Computed values

Cu5Mn2O10 (P-1) / r2SCAN / bandwidth of spin-wave excitations: 240 meV / fastest spin-wave speed: 44 km s⁻¹ / slowest magnon speed: 26 km s⁻¹
Y2TiAl3 (R-3m) / r2SCAN (remark: The state that began with all its spins parallel has lost its moments, and lies 22 meV per spin above this order in r2SCAN, which is far less than parallel spins do in the model. So its spins don't follow the model, and none of these values can be relied on) / bandwidth of spin-wave excitations: 246 meV / fastest spin-wave speed: 170 km s⁻¹
Sc4Co3Cu (P4/mmm) / r2SCAN / bandwidth of spin-wave excitations: 585 meV
Y12Co6Bi (Im-3) / r2SCAN / bandwidth of spin-wave excitations: 325 meV
Ti3Fe2Ga (P4/mmm) / r2SCAN / bandwidth of spin-wave excitations: 511 meV
V6WRu5 (Cmmm) / r2SCAN / bandwidth of spin-wave excitations: 498 meV / magnon stiffness: 1950 meV Å² / exchange constant A: 14 pJ/m
Ti5Fe4Ga (P4/mmm) / r2SCAN / bandwidth of spin-wave excitations: 638 meV
Na5Co2O5 (C2/c) / r2SCAN / bandwidth of spin-wave excitations: 62 meV / slowest magnon speed: 2.1 km s⁻¹
Cu2O3 (R-3c) / r2SCAN / bandwidth of spin-wave excitations: 195 meV / fastest spin-wave speed: 58 km s⁻¹ / slowest magnon speed: 17 km s⁻¹
Sc12Co6Si (Im-3) / r2SCAN / bandwidth of spin-wave excitations: 284 meV
Sc12Co6Zn (Im-3) / r2SCAN / bandwidth of spin-wave excitations: 313 meV
Y2MgCo2 (C2/c) / r2SCAN / bandwidth of spin-wave excitations: 649 meV / fastest spin-wave speed: 78 km s⁻¹ / slowest magnon speed: 48 km s⁻¹
Cu2Mn2O7 (C2/c) / r2SCAN / bandwidth of spin-wave excitations: 299 meV / fastest spin-wave speed: 64 km s⁻¹
AgMn2Cl6 (P-31m) / r2SCAN / bandwidth of spin-wave excitations: 32 meV / magnon stiffness: 252 meV Å² / exchange constant A: 4.5 pJ/m
Ti3TaFe2 (P4/mmm) / r2SCAN / bandwidth of spin-wave excitations: 394 meV
Sc6Co5Cu (Immm) / r2SCAN / bandwidth of spin-wave excitations: 562 meV
Zr5Fe4Ag (P4/mmm) / r2SCAN (remark: With all its spins parallel, the crystal lies 3.3 meV per spin above this order in r2SCAN, which is far less than in the model. So its spins don't follow the model, and none of these values can be relied on) / bandwidth of spin-wave excitations: 386 meV / fastest spin-wave speed: 36 km s⁻¹ / slowest magnon speed: 19 km s⁻¹
Ba3AcMn2O8 (Amm2) / r2SCAN / bandwidth of spin-wave excitations: 111 meV / magnon stiffness: 140 meV Å² / exchange constant A: 1.9 pJ/m
Sr3BO5 (I4/mcm) / r2SCAN / bandwidth of spin-wave excitations: 948 meV / magnon stiffness: 751 meV Å² / exchange constant A: 2.5 pJ/m
Ti3Fe2Cu (P4/mmm) / r2SCAN / bandwidth of spin-wave excitations: 506 meV
zinc-blende CoO (F-43m) / r2SCAN / bandwidth of spin-wave excitations: 59 meV / fastest spin-wave speed: 17 km s⁻¹
ScTi5 (C2/c) / r2SCAN / bandwidth of spin-wave excitations: 251 meV / slowest magnon speed: 21 km s⁻¹
La4Sn2As (I-42d) / r2SCAN / bandwidth of spin-wave excitations: 183 meV
Na2TiCl4 (Pbam) / r2SCAN+U / bandwidth of spin-wave excitations: 9.0 meV / fastest spin-wave speed: 5.2 km s⁻¹
V2RuRh (Amm2) / r2SCAN / bandwidth of spin-wave excitations: 174 meV / magnon stiffness: 972 meV Å² / exchange constant A: 1.4 pJ/m
V3AsN (Cmcm) / r2SCAN (remark: The state that began with all its spins parallel has lost its moments, and lies 15 meV per spin above this order in r2SCAN, which is far less than parallel spins do in the model. So its spins don't follow the model, and none of these values can be relied on) / bandwidth of spin-wave excitations: 592 meV / fastest spin-wave speed: 150 km s⁻¹